DFT results

Fe2Ni3Cu [P4/mmm], -1.5% biaxial strain in the (110) plane by PBEsol+DMFT -> largest lasting moment of a d shell in the paramagnet 2.068 μB, largest instantaneous moment of a d shell 2.491 μB
hexagonal HfMo6P4 [P-6m2, #187], at 6 GPa by r²SCAN -> density of states within about 0.4 eV of the Fermi level 0.605 states/eV per atom
monoclinic Rb4Te3Se [Pm, #6], +3% biaxial strain in the (001) plane, other dimensions held by HSE06 -> calculated smallest direct gap 1.851 eV, hole mass (harmonic mean over directions) 0.761 m_e, energy relative to the unstrained cell 4.657 meV/atom, mean in-plane stress, positive in tension 0.592 GPa
tetragonal InSc4N5 [I4/m, #87] by LAK -> mean electron effective mass 0.53 m_e